Simulation summary

compound	system	method	remark	θ$_{out}$ of reflected Ar w.r.t. the surface normal [°]	scattering angle of reflected Ar relative to the incident direction [°]
hydroxylated m-HfO$_{2}$ ($\bar{1}$11) bearing 2.3 on-top and 2.3 bridge-bonded OH/nm², after replacement of OH by Cl at 3.1/nm²	one impact of a neutral 25 eV Ar atom, incidence along the normal, b = 1.87 Å to O at the top and b = 0.10 Å to Hf at depth 1.0 Å below the top, aimed 0.1 Å from the highest Hf atom, slab at 0 K	r²SCAN molecular dynamics	not checked against measurements; one trajectory, not a mean	22	158